DFT results

W(110) (clean surface), surface W atom (bonded to 10 W, and to O of the adsorbate; 0.1 Å above the adsorbate-free surface's top heavy atom) beside intact adsorbed MeOH, 0.88 nm⁻² coverage
functional: PBEsol ΔSCF on r2SCAN+rVV10 geometries
remark: its lab check passed, but had no case like this
W 4f7/2 BE (vs. E_F, one-point calibration to experiment): 31.42 eV
ΔBE(W 4f7/2) vs. the substrate peak: 0.03 eV